First-principles data

SnSi3C2Ge2 in Fmm2, (110) surface, 4.9 Å film by r²SCAN → calculated smallest direct gap 1.002 eV